First-principles data

Mn4Sn2O9F2 (space group C2/m) was studied in PBE+U, where its calculated band gap on the k-point mesh, which may exceed the true gap (0 if below 0.1 eV) equals 0.00 eV.
Within PBE, Pr2MnIr5B2 (space group #127) (remark: 4f levels left out) is found to have a calculated band gap on the k-point mesh, which may exceed the true gap (0 if below 0.1 eV) of 0.00 eV.
Within PBE, ErCo3C4 (space group P63/m) (remark: 4f levels left out) is found to have a calculated band gap on the k-point mesh, which may exceed the true gap (0 if below 0.1 eV) of 0.00 eV.
KFe2F6 (space group C2/c) was studied in r2SCAN, where its calculated band gap on the k-point mesh, which may exceed the true gap (0 if below 0.1 eV) equals 0.00 eV.
Lu2YFe (space group #62) was studied in PBE, where its calculated band gap on the k-point mesh, which may exceed the true gap (0 if below 0.1 eV) equals 0.00 eV.
GdOI (space group #70) was studied in PBE+U, where its calculated band gap on the k-point mesh, which may exceed the true gap (0 if below 0.1 eV) equals 1.16 eV.
Within r2SCAN, LiTlMn4O10 (space group Pm) is found to have a calculated band gap on the k-point mesh, which may exceed the true gap (0 if below 0.1 eV) of 0.13 eV.
YMnTeO6 (space group #15) was studied in r2SCAN, where its calculated band gap on the k-point mesh, which may exceed the true gap (0 if below 0.1 eV) equals 0.83 eV.